Relaxed structures from a DFT study of an uncharged 180° domain wall in an SnS-type monolayer of Sn2SeTe (Sn and Se above, Sn and Te below)

They can include metastable forms, forms that only their symmetry keeps from distorting, and reference structures, such as a clean host or a free molecule. Many lattices were held, and may come from another functional.

A free-standing sheet (6 Se, 12 Sn and 6 Te atoms), relaxed in r2SCAN+rVV10:
24
Lattice="4.6266 0 0 0 26.0112 0 0 0 17" pbc="T T F"
Te 0.203 0 6.978
Te 0.203 13.006 6.978
Te 0.245 4.337 7.065
Te 0.245 8.668 7.065
Te 0.16 17.343 7.065
Te 0.16 21.674 7.065
Sn 2.569 2.17 7.155
Sn 2.636 6.503 7.16
Sn 2.569 10.836 7.155
Sn 2.463 15.175 7.155
Sn 2.397 19.508 7.16
Sn 2.463 23.842 7.155
Se 2.482 2.112 9.826
Se 2.519 6.503 9.842
Se 2.482 10.893 9.826
Se 2.55 15.118 9.826
Se 2.514 19.508 9.842
Se 2.55 23.899 9.826
Sn 0.203 0 9.856
Sn 0.664 4.328 9.933
Sn 0.664 8.678 9.933
Sn 0.203 13.006 9.856
Sn 4.369 17.334 9.933
Sn 4.369 21.683 9.933

A free-standing sheet (6 Se, 12 Sn and 6 Te atoms), relaxed in r2SCAN+rVV10:
24
Lattice="4.6266 0 0 0 26.0112 0 0 0 17" pbc="T T F"
Te 0.042 0 7.061
Sn 2.567 2.168 7.129
Te 0.042 4.335 7.061
Sn 2.567 6.503 7.129
Te 0.042 8.67 7.061
Sn 2.567 10.838 7.129
Te 0.042 13.006 7.061
Sn 2.567 15.173 7.129
Te 0.042 17.341 7.061
Sn 2.567 19.508 7.129
Te 0.042 21.676 7.061
Sn 2.567 23.844 7.129
Se 2.332 2.168 9.81
Se 2.332 6.503 9.81
Se 2.332 10.838 9.81
Se 2.332 15.173 9.81
Se 2.332 19.508 9.81
Se 2.332 23.844 9.81
Sn 0.497 0 9.933
Sn 0.497 4.335 9.933
Sn 0.497 8.67 9.933
Sn 0.497 13.006 9.933
Sn 0.497 17.341 9.933
Sn 0.497 21.676 9.933

A free-standing sheet (6 Se, 12 Sn and 6 Te atoms), relaxed in r2SCAN+rVV10:
24
Lattice="4.6266 0 0 0 26.0112 0 0 0 17" pbc="T T F"
Te 0.231 4.338 7.026
Te 0.231 13.002 7.026
Te 0.175 17.344 7.026
Te 0.175 26.008 7.026
Sn 2.618 6.504 7.148
Te 0.247 8.67 7.06
Sn 2.618 10.836 7.148
Sn 2.414 19.51 7.148
Te 0.158 21.676 7.06
Sn 2.414 23.842 7.148
Sn 2.516 2.168 7.166
Sn 2.516 15.173 7.166
Se 2.516 2.168 9.835
Se 2.496 6.486 9.828
Se 2.496 10.855 9.828
Se 2.516 15.173 9.835
Se 2.536 19.492 9.828
Se 2.536 23.86 9.828
Sn 4.479 0.002 9.899
Sn 0.553 4.333 9.899
Sn 0.663 8.67 9.932
Sn 0.553 13.007 9.899
Sn 4.479 17.339 9.899
Sn 4.37 21.676 9.932

A free-standing sheet (10 Se, 20 Sn and 10 Te atoms), relaxed in r2SCAN+rVV10:
40
Lattice="4.6266 0 0 0 43.352 0 0 0 17" pbc="T T F"
Te 0.203 0 6.961
Te 0.203 21.676 6.961
Sn 2.601 2.169 7.144
Te 0.252 4.331 7.054
Sn 2.734 6.502 7.149
Te 0.271 8.668 7.076
Te 0.271 13.008 7.076
Sn 2.734 15.174 7.149
Te 0.252 17.345 7.054
Sn 2.601 19.507 7.144
Sn 2.432 23.845 7.144
Te 0.153 26.007 7.054
Sn 2.299 28.178 7.149
Te 0.134 30.344 7.076
Te 0.134 34.684 7.076
Sn 2.299 36.85 7.149
Te 0.153 39.021 7.054
Sn 2.432 41.183 7.144
Sn 2.769 10.838 7.151
Sn 2.263 32.514 7.151
Sn 0.203 0 9.841
Se 2.488 2.11 9.814
Se 2.549 6.493 9.831
Se 2.562 10.838 9.833
Se 2.549 15.183 9.831
Se 2.488 19.566 9.814
Sn 0.203 21.676 9.841
Se 2.544 23.786 9.814
Se 2.483 28.169 9.831
Se 2.47 32.514 9.833
Se 2.483 36.859 9.831
Se 2.544 41.242 9.814
Sn 0.686 4.331 9.922
Sn 0.716 8.672 9.948
Sn 0.716 13.004 9.948
Sn 0.686 17.345 9.922
Sn 4.346 26.007 9.922
Sn 4.317 30.348 9.948
Sn 4.317 34.68 9.948
Sn 4.346 39.021 9.922

A free-standing sheet (10 Se, 20 Sn and 10 Te atoms), relaxed in r2SCAN+rVV10:
40
Lattice="4.6266 0 0 0 43.352 0 0 0 17" pbc="T T F"
Te 0.042 0 7.06
Sn 2.567 2.168 7.13
Te 0.042 4.335 7.06
Sn 2.567 6.503 7.13
Te 0.042 8.67 7.06
Sn 2.567 10.838 7.13
Te 0.042 13.006 7.06
Sn 2.567 15.173 7.13
Te 0.042 17.341 7.06
Sn 2.567 19.508 7.13
Te 0.042 21.676 7.06
Sn 2.567 23.844 7.13
Te 0.042 26.011 7.06
Sn 2.567 28.179 7.13
Te 0.042 30.346 7.06
Sn 2.567 32.514 7.13
Te 0.042 34.682 7.06
Sn 2.567 36.849 7.13
Te 0.042 39.017 7.06
Sn 2.567 41.184 7.13
Se 2.332 2.168 9.81
Se 2.332 6.503 9.81
Se 2.332 10.838 9.81
Se 2.332 15.173 9.81
Se 2.332 19.508 9.81
Se 2.332 23.844 9.81
Se 2.332 28.179 9.81
Se 2.332 32.514 9.81
Se 2.332 36.849 9.81
Se 2.332 41.184 9.81
Sn 0.497 0 9.933
Sn 0.497 4.335 9.933
Sn 0.497 8.67 9.933
Sn 0.497 13.006 9.933
Sn 0.497 17.341 9.933
Sn 0.497 21.676 9.933
Sn 0.497 26.011 9.933
Sn 0.497 30.346 9.933
Sn 0.497 34.682 9.933
Sn 0.497 39.017 9.933

A free-standing sheet (10 Se, 20 Sn and 10 Te atoms), relaxed in r2SCAN+rVV10:
40
Lattice="4.6266 0 0 0 43.352 0 0 0 17" pbc="T T F"
Te 0.171 0.001 7.022
Te 0.235 4.334 7.022
Te 0.235 21.677 7.022
Te 0.171 26.01 7.022
Sn 2.683 6.504 7.143
Te 0.263 8.665 7.06
Sn 2.762 10.837 7.138
Te 0.271 13.006 7.061
Sn 2.762 15.174 7.138
Te 0.263 17.346 7.06
Sn 2.683 19.508 7.143
Sn 2.35 28.18 7.143
Te 0.143 30.341 7.06
Sn 2.27 32.513 7.138
Te 0.135 34.682 7.061
Sn 2.27 36.85 7.138
Te 0.143 39.022 7.06
Sn 2.35 41.184 7.143
Sn 2.516 2.168 7.166
Sn 2.516 23.844 7.166
Se 2.516 2.168 9.835
Se 2.516 6.487 9.822
Se 2.558 10.838 9.82
Se 2.558 15.173 9.82
Se 2.516 19.524 9.822
Se 2.516 23.844 9.835
Se 2.516 28.163 9.822
Se 2.474 32.514 9.82
Se 2.474 36.849 9.82
Se 2.516 41.2 9.822
Sn 4.461 -0.004 9.895
Sn 0.571 4.339 9.895
Sn 0.701 8.679 9.932
Sn 0.716 13.006 9.934
Sn 0.701 17.332 9.932
Sn 0.571 21.672 9.895
Sn 4.461 26.015 9.895
Sn 4.331 30.355 9.932
Sn 4.316 34.682 9.934
Sn 4.331 39.008 9.932

A free-standing sheet (6 Se, 12 Sn and 6 Te atoms), relaxed in PBEsol:
24
Lattice="4.4287 0 0 0 26.0935 0 0 0 17" pbc="T T F"
Te 0.194 0 7.02
Te 0.21 4.349 7.03
Te 0.21 8.698 7.03
Te 0.194 13.047 7.02
Te 0.179 17.396 7.03
Te 0.179 21.744 7.03
Sn 2.421 2.175 7.289
Sn 2.434 6.523 7.292
Sn 2.421 10.872 7.289
Sn 2.396 15.221 7.289
Sn 2.383 19.57 7.292
Sn 2.396 23.919 7.289
Sn 0.194 0 9.909
Sn 0.342 4.346 9.919
Sn 0.342 8.7 9.919
Sn 0.194 13.047 9.909
Sn 0.047 17.393 9.919
Sn 0.047 21.747 9.919
Se 2.397 2.168 9.969
Se 2.391 6.523 9.974
Se 2.397 10.879 9.969
Se 2.42 15.214 9.969
Se 2.426 19.57 9.974
Se 2.42 23.926 9.969

A free-standing sheet (6 Se, 12 Sn and 6 Te atoms), relaxed in PBEsol:
24
Lattice="4.4287 0 0 0 26.0935 0 0 0 17" pbc="T T F"
Te 0.119 0 7.036
Te 0.119 4.349 7.036
Te 0.119 8.698 7.036
Te 0.119 13.047 7.036
Te 0.119 17.396 7.036
Te 0.119 21.745 7.036
Sn 2.409 2.174 7.277
Sn 2.409 6.523 7.277
Sn 2.409 10.872 7.277
Sn 2.409 15.221 7.277
Sn 2.409 19.57 7.277
Sn 2.409 23.919 7.277
Sn 0.373 0 9.927
Sn 0.373 4.349 9.927
Sn 0.373 8.698 9.927
Sn 0.373 13.047 9.927
Sn 0.373 17.396 9.927
Sn 0.373 21.745 9.927
Se 2.304 2.174 9.963
Se 2.304 6.523 9.963
Se 2.304 10.872 9.963
Se 2.304 15.221 9.963
Se 2.304 19.57 9.963
Se 2.304 23.919 9.963

A free-standing sheet (6 Se, 12 Sn and 6 Te atoms), relaxed in PBEsol:
24
Lattice="4.4287 0 0 0 26.0935 0 0 0 17" pbc="T T F"
Te 0.185 0 7.023
Te 0.204 4.349 7.023
Te 0.213 8.698 7.034
Te 0.204 13.046 7.023
Te 0.185 17.396 7.023
Te 0.176 21.745 7.034
Sn 2.408 2.174 7.288
Sn 2.434 6.523 7.291
Sn 2.434 10.872 7.291
Sn 2.408 15.221 7.288
Sn 2.383 19.57 7.291
Sn 2.383 23.919 7.291
Sn 0.108 0.003 9.912
Sn 0.281 4.346 9.912
Sn 0.37 8.698 9.923
Sn 0.281 13.05 9.912
Sn 0.108 17.393 9.912
Sn 0.018 21.745 9.923
Se 2.408 2.174 9.968
Se 2.393 6.516 9.973
Se 2.393 10.88 9.973
Se 2.408 15.221 9.968
Se 2.424 19.562 9.973
Se 2.424 23.927 9.973

A free-standing sheet (10 Se, 20 Sn and 10 Te atoms), relaxed in PBEsol:
40
Lattice="4.4287 0 0 0 43.4892 0 0 0 17" pbc="T T F"
Te 0.194 0 6.999
Te 0.221 4.35 7.024
Te 0.221 17.395 7.024
Te 0.194 21.745 6.999
Te 0.168 26.095 7.024
Te 0.168 39.139 7.024
Te 0.233 8.698 7.051
Te 0.233 13.046 7.051
Te 0.155 30.443 7.051
Te 0.155 34.791 7.051
Sn 2.433 2.173 7.274
Sn 2.473 6.521 7.288
Sn 2.488 10.872 7.298
Sn 2.473 15.224 7.288
Sn 2.433 19.572 7.274
Sn 2.384 23.917 7.274
Sn 2.343 28.266 7.288
Sn 2.329 32.617 7.298
Sn 2.343 36.968 7.288
Sn 2.384 41.316 7.274
Sn 0.194 0 9.892
Sn 0.396 4.339 9.915
Sn 0.465 8.693 9.941
Sn 0.465 13.052 9.941
Sn 0.396 17.406 9.915
Sn 0.194 21.745 9.892
Sn 4.421 26.083 9.915
Sn 4.352 30.437 9.941
Sn 4.352 34.796 9.941
Sn 4.421 39.151 9.915
Se 2.4 2.155 9.955
Se 2.406 6.503 9.974
Se 2.414 10.872 9.985
Se 2.406 15.242 9.974
Se 2.4 19.59 9.955
Se 2.417 23.899 9.955
Se 2.411 28.247 9.974
Se 2.403 32.617 9.985
Se 2.411 36.987 9.974
Se 2.417 41.334 9.955

A free-standing sheet (10 Se, 20 Sn and 10 Te atoms), relaxed in PBEsol:
40
Lattice="4.4287 0 0 0 43.4892 0 0 0 17" pbc="T T F"
Te 0.118 0 7.036
Te 0.118 4.349 7.036
Te 0.118 8.698 7.036
Te 0.118 13.047 7.036
Te 0.118 17.396 7.036
Te 0.118 21.745 7.036
Te 0.118 26.094 7.036
Te 0.118 30.442 7.036
Te 0.118 34.791 7.036
Te 0.118 39.14 7.036
Sn 2.41 2.174 7.277
Sn 2.41 6.523 7.277
Sn 2.41 10.872 7.277
Sn 2.41 15.221 7.277
Sn 2.41 19.57 7.277
Sn 2.41 23.919 7.277
Sn 2.41 28.268 7.277
Sn 2.41 32.617 7.277
Sn 2.41 36.966 7.277
Sn 2.41 41.315 7.277
Sn 0.374 0 9.928
Sn 0.374 4.349 9.928
Sn 0.374 8.698 9.928
Sn 0.374 13.047 9.928
Sn 0.374 17.396 9.928
Sn 0.374 21.745 9.928
Sn 0.374 26.094 9.928
Sn 0.374 30.442 9.928
Sn 0.374 34.791 9.928
Sn 0.374 39.14 9.928
Se 2.304 2.174 9.963
Se 2.304 6.523 9.963
Se 2.304 10.872 9.963
Se 2.304 15.221 9.963
Se 2.304 19.57 9.963
Se 2.304 23.919 9.963
Se 2.304 28.268 9.963
Se 2.304 32.617 9.963
Se 2.304 36.966 9.963
Se 2.304 41.315 9.963

A free-standing sheet (10 Se, 20 Sn and 10 Te atoms), relaxed in PBEsol:
40
Lattice="4.4287 0 0 0 43.4892 0 0 0 17" pbc="T T F"
Te 0.18 0 7.008
Te 0.208 4.349 7.008
Te 0.227 8.698 7.04
Te 0.227 17.396 7.04
Te 0.208 21.744 7.008
Te 0.18 26.094 7.008
Te 0.161 30.443 7.04
Te 0.161 39.14 7.04
Te 0.232 13.047 7.053
Te 0.156 34.791 7.053
Sn 2.408 2.174 7.273
Sn 2.457 6.521 7.281
Sn 2.483 10.871 7.294
Sn 2.483 15.223 7.294
Sn 2.457 19.573 7.281
Sn 2.408 23.919 7.273
Sn 2.36 28.265 7.281
Sn 2.334 32.615 7.294
Sn 2.334 36.968 7.294
Sn 2.36 41.318 7.281
Sn 0.082 0.007 9.9
Sn 0.307 4.342 9.9
Sn 0.439 8.69 9.93
Sn 0.468 13.047 9.943
Sn 0.439 17.404 9.93
Sn 0.307 21.752 9.9
Sn 0.082 26.087 9.9
Sn 4.378 30.434 9.93
Sn 4.349 34.791 9.943
Sn 4.378 39.149 9.93
Se 2.408 2.174 9.953
Se 2.399 6.499 9.965
Se 2.41 10.862 9.98
Se 2.41 15.232 9.98
Se 2.399 19.594 9.965
Se 2.408 23.919 9.953
Se 2.418 28.244 9.965
Se 2.407 32.607 9.98
Se 2.407 36.976 9.98
Se 2.418 41.339 9.965

A free-standing sheet (6 Se, 12 Sn and 6 Te atoms), relaxed in LDA:
24
Lattice="4.3821 0 0 0 25.8767 0 0 0 17" pbc="T T F"
Te 0.121 0 7.048
Te 0.121 4.313 7.048
Te 0.121 8.626 7.048
Te 0.121 12.938 7.048
Te 0.121 17.251 7.048
Te 0.121 21.564 7.048
Sn 2.386 2.156 7.28
Sn 2.386 6.469 7.28
Sn 2.386 10.782 7.28
Sn 2.386 15.095 7.28
Sn 2.386 19.408 7.28
Sn 2.386 23.72 7.28
Sn 0.358 0 9.925
Sn 0.358 4.313 9.925
Sn 0.358 8.626 9.925
Sn 0.358 12.938 9.925
Sn 0.358 17.251 9.925
Sn 0.358 21.564 9.925
Se 2.286 2.156 9.951
Se 2.286 6.469 9.951
Se 2.286 10.782 9.951
Se 2.286 15.095 9.951
Se 2.286 19.408 9.951
Se 2.286 23.72 9.951

A free-standing sheet (6 Se, 12 Sn and 6 Te atoms), relaxed in LDA:
24
Lattice="4.3821 0 0 0 25.8767 0 0 0 17" pbc="T T F"
Te 0.187 -0.001 7.036
Te 0.197 4.313 7.036
Te 0.203 8.626 7.041
Te 0.197 12.938 7.036
Te 0.187 17.252 7.036
Te 0.181 21.564 7.041
Sn 2.383 2.156 7.293
Sn 2.398 6.469 7.294
Sn 2.398 10.782 7.294
Sn 2.383 15.095 7.293
Sn 2.368 19.408 7.294
Sn 2.368 23.72 7.294
Sn 0.142 0.001 9.912
Sn 0.242 4.312 9.912
Sn 0.295 8.626 9.916
Sn 0.242 12.939 9.912
Sn 0.142 17.25 9.912
Sn 0.089 21.564 9.916
Se 2.383 2.156 9.958
Se 2.377 6.466 9.96
Se 2.377 10.785 9.96
Se 2.383 15.095 9.958
Se 2.39 19.405 9.96
Se 2.39 23.723 9.96

A free-standing sheet (10 Se, 20 Sn and 10 Te atoms), relaxed in LDA:
40
Lattice="4.3821 0 0 0 43.1279 0 0 0 17" pbc="T T F"
Te 0.192 0 7.018
Te 0.214 4.313 7.035
Te 0.214 17.251 7.035
Te 0.192 21.564 7.018
Te 0.17 25.877 7.035
Te 0.17 38.815 7.035
Te 0.226 8.626 7.059
Te 0.226 12.938 7.059
Te 0.159 30.19 7.059
Te 0.159 34.502 7.059
Sn 2.406 2.155 7.279
Sn 2.442 6.467 7.291
Sn 2.455 10.782 7.298
Sn 2.442 15.097 7.291
Sn 2.406 19.409 7.279
Sn 2.361 23.719 7.279
Sn 2.324 28.031 7.291
Sn 2.312 32.346 7.298
Sn 2.324 36.661 7.291
Sn 2.361 40.973 7.279
Sn 0.192 0 9.896
Se 2.377 2.143 9.946
Sn 0.361 4.305 9.913
Sn 0.433 8.622 9.936
Sn 0.433 12.942 9.936
Sn 0.361 17.258 9.913
Se 2.377 19.421 9.946
Sn 0.192 21.564 9.896
Se 2.389 23.707 9.946
Sn 0.023 25.869 9.913
Sn 4.333 30.186 9.936
Sn 4.333 34.506 9.936
Sn 0.023 38.822 9.913
Se 2.389 40.985 9.946
Se 2.383 6.452 9.961
Se 2.389 10.782 9.97
Se 2.383 15.112 9.961
Se 2.383 28.016 9.961
Se 2.377 32.346 9.97
Se 2.383 36.676 9.961

A free-standing sheet (10 Se, 20 Sn and 10 Te atoms), relaxed in LDA:
40
Lattice="4.3821 0 0 0 43.1279 0 0 0 17" pbc="T T F"
Te 0.119 0 7.047
Te 0.119 4.313 7.047
Te 0.119 8.626 7.047
Te 0.119 12.938 7.047
Te 0.119 17.251 7.047
Te 0.119 21.564 7.047
Te 0.119 25.877 7.047
Te 0.119 30.19 7.047
Te 0.119 34.502 7.047
Te 0.119 38.815 7.047
Sn 2.386 2.156 7.28
Sn 2.386 6.469 7.28
Sn 2.386 10.782 7.28
Sn 2.386 15.095 7.28
Sn 2.386 19.408 7.28
Sn 2.386 23.72 7.28
Sn 2.386 28.033 7.28
Sn 2.386 32.346 7.28
Sn 2.386 36.659 7.28
Sn 2.386 40.972 7.28
Sn 0.359 0 9.926
Sn 0.359 4.313 9.926
Sn 0.359 8.626 9.926
Sn 0.359 12.938 9.926
Sn 0.359 17.251 9.926
Sn 0.359 21.564 9.926
Sn 0.359 25.877 9.926
Sn 0.359 30.19 9.926
Sn 0.359 34.502 9.926
Sn 0.359 38.815 9.926
Se 2.286 2.156 9.952
Se 2.286 6.469 9.952
Se 2.286 10.782 9.952
Se 2.286 15.095 9.952
Se 2.286 19.408 9.952
Se 2.286 23.72 9.952
Se 2.286 28.033 9.952
Se 2.286 32.346 9.952
Se 2.286 36.659 9.952
Se 2.286 40.972 9.952

A free-standing sheet (10 Se, 20 Sn and 10 Te atoms), relaxed in LDA:
40
Lattice="4.3821 0 0 0 43.1279 0 0 0 17" pbc="T T F"
Te 0.18 0 7.023
Te 0.204 4.313 7.023
Te 0.204 21.564 7.023
Te 0.18 25.877 7.023
Te 0.221 8.626 7.05
Te 0.226 12.938 7.062
Te 0.221 17.251 7.05
Te 0.164 30.19 7.05
Te 0.158 34.502 7.062
Te 0.164 38.815 7.05
Sn 2.383 2.156 7.276
Sn 2.427 6.467 7.285
Sn 2.451 10.781 7.296
Sn 2.451 15.096 7.296
Sn 2.427 19.41 7.285
Sn 2.383 23.72 7.276
Sn 2.34 28.031 7.285
Sn 2.315 32.345 7.296
Sn 2.315 36.66 7.296
Sn 2.34 40.974 7.285
Sn 0.098 0.005 9.901
Se 2.383 2.156 9.942
Sn 0.286 4.307 9.901
Sn 0.41 8.619 9.927
Sn 0.439 12.938 9.938
Sn 0.41 17.258 9.927
Sn 0.286 21.569 9.901
Se 2.383 23.72 9.942
Sn 0.098 25.871 9.901
Sn 4.357 30.183 9.927
Sn 4.328 34.502 9.938
Sn 4.357 38.822 9.927
Se 2.377 6.449 9.953
Se 2.386 10.773 9.967
Se 2.386 15.104 9.967
Se 2.377 19.428 9.953
Se 2.389 28.013 9.953
Se 2.38 32.337 9.967
Se 2.38 36.668 9.967
Se 2.389 40.992 9.953
